According to hybrid DFT (HSE06), Cl on O's site next to Ga on Zr's site in monoclinic ZrO2 [P21/c] (charge -1, spin 1/2, on the O site with 3 Zr at a mean 2.09 Å, about C1 symmetry) (remark: this charge is never the stable one) has a N↑ − N↓ summed over all Cl atoms of 0.01 electrons, a N↑ − N↓ summed over all Ga atoms of 0.00 electrons, a N↑ − N↓ summed over all O atoms of 0.29 electrons and a N↑ − N↓ summed over all Zr atoms of 0.70 electrons.